DFT results

- BaMg2Ga6 (Immm): DFT (LDA) DOS within ~0.4 eV of E_F 0.328 states/eV per atom